In₈N₃As₅ (I4̄m2), substitutional silicon impurity at the arsenic site (Si_As) (site 1 of 2), 1 out of 10 by SOGGA -> substitution energy E_sub 1.17 eV
Mg₅Rh₆P (C2/m), substitutional iron impurity at the rhodium site (Fe_Rh) (13-fold site), 1 out of 12 by DFT (PBEsol) -> substitution energy E_sub 1.19 eV
magnesium orthovanadate (Mg₃V₂O₈) (Cmce), substitutional platinum impurity at the vanadium site (Pt_V), 1 out of 4 by SCAN (remark: doubtful: it includes the strain energy of another functional's geometry) -> substitution energy E_sub 10.56 eV
CaCu2AlS4 (I-42m), Ge substituting for Al, 1 in 4 by HSE06 hybrid DFT (remark: doubtful: it includes the strain energy of another functional's geometry) -> substitution energy E_sub 1.39 eV
Ga₄NAs₂Sb (I4̄2m), substitutional oxygen impurity at the nitrogen site (O_N), 1 out of 4 by r2SCAN meta-GGA -> substitution energy E_sub -1.32 eV
SrPdAgSi2 (I-4m2), Ba substituting for Sr, 1 in 5 by DFT (PBEsol) -> substitution energy E_sub 0.44 eV
Sr₂Rh₅Ge₄ (Fmmm), substitutional antimony impurity at the germanium site (Sb_Ge), 1 out of 12 by PET-OMat-S (machine-learned potential) -> substitution energy E_sub 0.24 eV
Zr₂S₃Se, substitutional phosphorus impurity at the sulfur site (P_S) (site 1 of 3) in a sheet, 1 out of 18 by DFT (PBEsol) (remark: doubtful) -> substitution energy E_sub 2.48 eV
VMo₃ (Fm3̄m), substitutional chromium impurity at the vanadium site (Cr_V), 1 out of 8 by SevenNet-0 (machine-learned potential) -> substitution energy E_sub 0.54 eV
CaMgAgGa (F4̄3m), substitutional cadmium impurity at the silver site (Cd_Ag), 1 out of 8 by optPBE-vdW (remark: doubtful: it includes the strain energy of another functional's geometry) -> substitution energy E_sub -0.04 eV
CaAg6Ga4 (P-6m2), Ge substituting for Ga (9-fold site), 1 in 12 by DFT-LDA (remark: doubtful: it includes the strain energy of another functional's geometry) -> substitution energy E_sub 0.39 eV
Ta2Nb2W7Mo (P3m1), Ti substituting for Nb (14-fold site), 1 in 6 by r²SCAN+SOC (remark: doubtful: it includes the strain energy of another functional's geometry) -> substitution energy E_sub 0.08 eV